First-principles data

Task: estimate the PBEsol result for In3N2Sb [#44].
Answer: cell volume per atom 20.0 Å3/atom

Task: estimate the PET-MAD-S 1.6 (machine-learned potential) result for cubic Laves phase YAl2 (-1% biaxial strain in the (001) plane).
Answer: cell volume per atom 19.9 Å3/atom

Task: estimate the r2SCAN result for B3AlN2P2 [P3m1] (remark: doubtful).
Answer: electron effective mass 0.32 m0

Q: What does PET-MAD-S 1.6 (machine-learned potential) give for Ga2YB3N6 [P3m1]?
A: The lowest q = 0 optical phonon frequency ν_opt (minus sign if imaginary) is -48.60 cm⁻¹.

Task: estimate the LDA result for Se [#152] (remark: doubtful: the gap is so narrow that the bands may be inverted).
Answer: directional harmonic mean hole mass ⟨1/m_h*⟩⁻¹ 0.141 m0
Experiment gives it a hole mass of 1.4 m_e (trigonal, density-of-states).

Task: estimate the LDA result for NbWS2Se2 [P3m1] (+3% biaxial strain in the (0001) plane).
Answer: calculated energy gap 0.00 eV

Q: What does LAK give for TiTa2C3 [#164] (on the lattice of HfTa2C3)?
A: The calculated energy gap is 0.00 eV.

Task: estimate the PBE+D3 result for ordered ZnSe0.2Te0.8 [#160].
Answer: calculated energy gap 0.79 eV

Q: What does SevenNet-l3i5 (machine-learned potential) give for ε-ZrH2 [I4/mmm]?
A: The Hill shear modulus is 17.77 GPa, the E_VRH is 51.13 GPa, the elastic constant C11 is 194.2 GPa, the elastic constant C12 is 128.6 GPa, the elastic constant C13 is 122.6 GPa and the elastic constant C33 is 146.6 GPa.

Task: estimate the PBE+D3(BJ) result for SiSSe [#156].
Answer: E_form -0.51 eV/atom

Q: What does PET-OMat-S (machine-learned potential) give for ordered Hf0.5Ti0.5TaSi2 [#47] (at 5 GPa)?
A: The cell volume per atom is 15.5 Å3/atom.

Q: What does optB88-vdW give for W2Se3Te [C2/m]?
A: The calculated energy gap is 0.87 eV.